Computed values

Mo_5 on clean α-MoO$_{3}$(010), best structure from the search, no reaction with the substrate
functional: r2SCAN+rVV10
remark: this method missed its lab check; an atom lies within the surface; includes a change of depth between the clusters; a larger cell may hold a lower, longer shape
ΔE of fission into supported clusters of size 3 and 2: -0.98 eV